First-principles data

| Formula | Case | Functional | Remark | Energy of the segregated solute minus that of the solute on a substitutional site in bulk NiSi2 [eV] |
|---|---|---|---|---|
| Co_Ni substitutional defect at the Σ5 (310)[001] symmetric tilt GB in NiSi2 (fluorite) | solute on the Ni site 1.9 Å away from the interface plane, boundary area of 0.92 nm² per solute atom | DFT-r2SCAN | not checked against measurements | 0.20 |